RbNbO3 (P-31c) was studied in r2SCAN meta-GGA, where its formation energy equals -2.71 eV/atom. Within r2SCAN meta-GGA, MoB2O6 (#3) is found to have a formation energy of -2.30 eV/atom. Within r2SCAN meta-GGA, YNiB (P213) (no spin) is found to have a formation energy of -0.48 eV/atom. Within r2SCAN meta-GGA, WNiB (Pnma) is found to have a formation energy of -0.37 eV/atom. Within r2SCAN meta-GGA, Mo5Ga2 (Pmmm) (no spin) is found to have a formation energy of -0.15 eV/atom. Within r2SCAN+rVV10, CoAgAs (#139) is found to have a formation energy of 0.15 eV/atom. BiPo2O5F (#156) was studied in r2SCAN meta-GGA, where its formation energy equals -1.29 eV/atom. Ti4Mn6AlGe (#164) was studied in r2SCAN meta-GGA, where its formation energy equals -0.25 eV/atom. Within r2SCAN meta-GGA, ThC (#12) is found to have a formation energy of -0.38 eV/atom. As measured, ThC (Fm-3m) has a formation enthalpy of -125.6 kJ/mol (298 K). Within r2SCAN+U, BaMgVF6 (Cccm) is found to have a formation energy of -3.67 eV/atom. BaYGe2 (#63) was studied in r2SCAN meta-GGA, where its formation energy equals -0.81 eV/atom. FeF3 (#191) was studied in r2SCAN meta-GGA, where its formation energy equals -2.60 eV/atom. Experiment gives FeF3 (R-3c) a formation enthalpy of -1042 kJ/mol, or -2.7 eV/atom (298 K). OsSb2O7 (#65) was studied in r2SCAN+rVV10, where its formation energy equals -1.20 eV/atom. Within r2SCAN meta-GGA, LaScHfO5 (P212121) is found to have a formation energy of -3.81 eV/atom. Within r2SCAN0, CsPO3 (#114) is found to have a formation energy of -2.48 eV/atom. Experimentally, CsPO3 (phase not stated) has a formation enthalpy of -296.7 kcal/mol, or -2.573 eV/atom (298 K). WS4 (#40) was studied in r2SCAN+rVV10, where its formation energy equals -0.09 eV/atom. Within r2SCAN+rVV10, NaCl-type SnTe is found to have a formation energy of -0.28 eV/atom. As measured, SnTe (Fm-3m) has a formation enthalpy of -59.4 kJ/mol, or -0.308 eV/atom. Within GGA-PBEsol, LiMgSc5V2N8 (#156) is found to have a formation energy of -1.57 eV/atom. Cr4SeS5 (#5) was studied in HSE06 hybrid DFT, where its formation energy equals -0.99 eV/atom. Within r2SCAN meta-GGA, Zr2TiO6 (#141) is found to have a formation energy of -3.54 eV/atom. V3Se5 (#11) was studied in r2SCAN+rVV10, where its formation energy equals -0.90 eV/atom. Within r2SCAN+rVV10, HfSiF8 (#81) is found to have a formation energy of -3.70 eV/atom. Within GGA-PBEsol, MoCr3H4 (#194) is found to have a formation energy of -0.08 eV/atom. AuSnTe3 (#160) was studied in r2SCAN+rVV10, where its formation energy equals -0.11 eV/atom. LaCrCoSi2 (#129) was studied in r2SCAN meta-GGA, where its formation energy equals -0.58 eV/atom. Co3Cd4Sn3 (Im-3m) was studied in r2SCAN meta-GGA, where its formation energy equals 0.22 eV/atom. Within r2SCAN meta-GGA, Cu4MgSc4Ti2S12 (#166) is found to have a formation energy of -1.47 eV/atom. Within r2SCAN+U, VSi(BO3)2 (#148) is found to have a formation energy of -2.67 eV/atom. Ti2Mn3Si (#194) was studied in r2SCAN meta-GGA, where its formation energy equals -0.38 eV/atom. Within r2SCAN+rVV10, MgSn2P2 (#166) is found to have a formation energy of -0.25 eV/atom. GaCr2TiN2 (#194) was studied in r2SCAN meta-GGA, where its formation energy equals -0.94 eV/atom. VCu2Zn (P4/mmm) was studied in r2SCAN meta-GGA, where its formation energy equals -0.06 eV/atom.